Calculated properties

According to r²SCAN, BiY2O2 [I4/mmm, tetragonal] ([100] axis strained uniaxially by +4.5%) has a density of states within about 0.2 eV of the Fermi energy of 0.131 states/eV per atom.